Simulation summary

- Hf2Si2O5N2 (amorphous), reaction Si-O + H2O → Si-OH + H-O of one molecule with one Si-O bond, at one 1.59 Å bond picked as typical, with the attacked Si bonded to 3 O and 1 N, and the leaving O to 2 Si at an angle of 171° to the bond: rev-vdW-DF2 on r2SCAN+rVV10 geometries (remark: not checked against measurements; a learned potential made the glass; other bonds change too; the search is unsure in glasses with a metal) E(pre-reaction complex) − E(empty glass) − E(free molecule) -1.63 eV
- a-SiCN:H with 21 at.% H (modeled as Si46N32C26H28), reaction Si-N + H2O → Si-OH + H-N of one molecule with one Si-N bond, at one 1.79 Å bond picked as typical, with the attacked Si bonded to 4 N, and the leaving N to 3 Si at angles of 115° and 124° to the bond: r2SCAN on r2SCAN+rVV10 geometries (remark: not checked against measurements; the glass is a bond-switching model; other bonds change too; this glass's gap and easiest reactions may be those of defects) E(pre-reaction complex) − E(empty glass) − E(free molecule) 0.59 eV